Calculated properties

According to DFT-r2SCAN, the 193Ir nuclear gamma resonance (NGR) spectrum of IrRhY4 (C2/c) has a quadrupole splitting (Ir) of 3.13 mm/s, a field gradient Vzz (Ir) of 18.9 ×10²¹ V/m² and a field gradient's asymmetry (Ir) of 0.69.
At the DFT-r2SCAN level, InNOZn (Pmc21) shows a rms displacement along one axis at 0 K (Zn) of 0.043 Å, a rms displacement along one axis at 0 K (O) of 0.056 Å and a rms displacement along one axis at 0 K (N) of 0.053 Å.
At the DFT-r2SCAN level, AuPd2Sc2 (C2/c) shows a field gradient Vzz (Au) of 14.7 ×10²¹ V/m², a field gradient's asymmetry (Au) of 0.44, a quadrupole coupling size (Au) of 195 MHz and a highest NQR line (Au) of 100 MHz.
According to DFT-r2SCAN, GeLaNb (I4/mmm) has a field gradient Vzz (La) of -2.20 ×10²¹ V/m², a field gradient's asymmetry (La) of 0.75, a quadrupole coupling size (La) of 11.0 MHz, a highest NQR line (La) of 2.21 MHz, a field gradient Vzz (Nb) of -3.62 ×10²¹ V/m² and a field gradient's asymmetry (Nb) of 0.83.
According to HSE06 + SOC, electrons in hexagonal LaCl3 (P63/m) has a Seebeck coefficient at 600 K (doping 1e+18 per cm³) of -620 μV/K, a Seebeck coefficient at 600 K (doping 1e+19 per cm³) of -422 μV/K, a Seebeck coefficient at 600 K (doping 1e+20 per cm³) of -231 μV/K and a Seebeck coefficient at 600 K (doping 1e+21 per cm³) of -89 μV/K.
At the DFT-r2SCAN level, BPt2 (Pnnm) shows a field gradient Vzz (Pt) of -15.0 ×10²¹ V/m² and a field gradient's asymmetry (Pt) of 0.37.
At the r2SCAN with HSE06 band edges level, Mn on Y's site in scheelite-type YVO4 (I41/a) (in the growth that favours it most) shows a formation energy with Fermi level at valence band top (charge +3) of -1.06 eV and a formation energy with Fermi level at valence band top (charge 0) of 1.51 eV.
According to r2SCAN + SOC, RhPt2 (Immm) has a magnetic anisotropy constant of 1.52 MJ/m³, a magnetic anisotropy energy of 0.42 meV per magnetic atom, a magnetic anisotropy field of 7.3 T, a magnetic hardness parameter of 2.64 and a bound on the energy product of 54 kJ/m³.